Computed values

| formula | functional | remark | energy of formation from CH4(g) and H2(g) [eV] |
|---|---|---|---|
| CHCHCCHCC adsorbed on the Ir(100) surface | optB88-vdW//rev-vdW-DF2 | the same calculation in rev-vdW-DF2 missed its lab check | 5.51 |